* gas-phase dissociative electron attachment e⁻ + Hacac → CH3C(O)CHC(CH2)OH⁻ + H, parent molecule: acetylacetone (enol): CCSD(T)//ωB97X-D3(BJ) (remark: not checked against measurements) thermodynamic threshold (T = 0 K) 1.77 eV
* gas-phase dissociative ionization e⁻ + Ti(OMe)4(OH2) → Ti(OMe)4 + H2O⁺ + 2 e⁻: ωB97M-V//ωB97X-D3(BJ) (remark: not checked against measurements) thermodynamic threshold (T = 0 K) 12.82 eV
* gas-phase dissociative ionization e⁻ + MeCp → C5H4 (SMILES [C]1C=CC=C1) + CH3⁺ + 2 e⁻, parent molecule: methylcyclopentadienyl radical: ωB97M-V//ωB97X-D3(BJ) (remark: not checked against measurements) thermodynamic threshold (T = 0 K) 14.28 eV
* dissociative (e,2e) ionization of gas-phase TiO(OH)2 to OH⁺ and neutral TiO(OH): r2SCAN-D4//ωB97X-D3(BJ) (remark: not checked against measurements) thermodynamic threshold (T = 0 K) 18.31 eV